Simulation summary

Q: What does optB86b-vdW on r2SCAN geometries give for a Ga dopant on a Si site in cubic nickel disilicide (Fm-3m) (element-rich limits at μi = μi(pure element) or where a vacancy formation energy reaches zero, other compounds neglected) (remark: not checked against measurements)?
A: The solution energy (Ni-rich, Ga from bulk Ga) is -0.73 eV and the solution energy (Si-rich, Ga from bulk Ga) is -0.23 eV.